First-principles data

Zr2Ta3Si4 [P21/c], (010) surface, 10.2 Å film; DFT-PBEsol; near-Fermi-level density of states (DOS, window half-width ≈ 0.2 eV) 0.531 states/eV per atom
Sc4O5 [I4/m], (001) surface, 6.5 Å film; DFT-PBEsol; near-Fermi-level density of states (DOS, window half-width ≈ 0.2 eV) 0.321 states/eV per atom
orthorhombic Ta2Ti3C5 [Immm, #71], (010) face, film 8.7 angstroms in thickness; DFT-r2SCAN; near-Fermi-level density of states (DOS, window half-width ≈ 0.2 eV) 0.220 states/eV per atom
LaRuFeSi2 [I-4m2]; DFT-r2SCAN; near-Fermi-level density of states (DOS, window half-width ≈ 0.2 eV) 0.507 states/eV per atom
orthorhombic TiNb2Mo3 [Amm2, #38]; DFT-r2SCAN; near-Fermi-level density of states (DOS, window half-width ≈ 0.2 eV) 0.959 states/eV per atom
Zr4PtCu, (100) film, about 10 Å thick, with Nb for the outermost Zr; DFT-PBEsol; near-Fermi-level density of states (DOS, window half-width ≈ 0.2 eV) 1.030 states/eV per atom
Pd4Au3In2 [C2/m]; WC; near-Fermi-level density of states (DOS, window half-width ≈ 0.2 eV) 0.325 states/eV per atom
orthorhombic Ni3P [Cmcm, #63], (001) face, film 6.6 angstroms in thickness; OFR2; near-Fermi-level density of states (DOS, window half-width ≈ 0.2 eV) 0.734 states/eV per atom
NbMoSe3Te [Pmn21], sheet, 3 layers; vdW-DF-cx; near-Fermi-level density of states (DOS, window half-width ≈ 0.2 eV) 0.807 states/eV per atom
Ni2CuAl4 [R3m], (11-20) surface, 4.1 Å film; r2SCAN+rVV10 (remark: doubtful: the k-mesh, or the interpolation on it, may be too coarse); near-Fermi-level density of states (DOS, window half-width ≈ 0.2 eV) 0.574 states/eV per atom
hexagonal La3IrNi2Sn3 [P-62m, #189], (10-10) face, film 19.2 angstroms in thickness; BEEF-vdW; near-Fermi-level density of states (DOS, window half-width ≈ 0.2 eV) 0.516 states/eV per atom
Fe5Rh, (100)-oriented slab, ~13 Å thick; DFT-r2SCAN; near-Fermi-level density of states (DOS, window half-width ≈ 0.2 eV) 0.518 states/eV per atom; spin polarization near the Fermi level -50.12 %; largest local spin magnetic moment μ_spin 3.169 μ_B